r2SCAN on HSE06 geometries gives a substitutional N impurity at the C site next to a substitutional Be impurity at the Si site in 4H-SiC [#186] (4H polytype, charge 0, spin 1/2, on the hexagonal site of C and the hexagonal site of Si, about Cs symmetry, nucleus: C with 4 Si at 1.88 to 1.89 Å, 2.98 Å from the atom with the most spin) (remark: in a test radical the isotropic part was over 25% off the all-electron value) a ¹³C isotropic hyperfine parameter a$_{iso}$ of 10.4 MHz and a dipolar part of the ¹³C hyperfine interaction, (A∥ − A$_{iso}$)/2 of 4.45 MHz. DD-PBE0 on HSE06 geometries gives a substitutional Lu impurity at the Hf site next to a substitutional C impurity at the O site in m-HfO$_2$ (charge 0, spin 1/2, on the O site with 3 Hf at a mean 2.08 Å, about C1 symmetry, nucleus: C with 1 O at 1.47 Å and 2 Hf at 2.14 to 2.22 Å, part of the defect and with the most spin) a ¹³C isotropic hyperfine parameter a$_{iso}$ of 80.0 MHz, a dipolar part of the ¹³C hyperfine interaction, (A∥ − A$_{iso}$)/2 of 64.5 MHz and a spin-up minus spin-down electron count in the atom's Voronoi cell of 0.719 electrons. PBEsol on HSE06 geometries gives a substitutional Zn dopant in diamond (C) (charge 0, spin 1, about C2v symmetry, nucleus: C with 4 C at 1.54 to 1.55 Å, 2.53 Å from the atom with the most spin, mean of 2 alike) a ¹³C isotropic hyperfine parameter a$_{iso}$ of 2.34 MHz, a dipolar part of the ¹³C hyperfine interaction, (A∥ − A$_{iso}$)/2 of -0.51 MHz and a spin-up minus spin-down electron count in the atom's Voronoi cell of 0.011 electrons.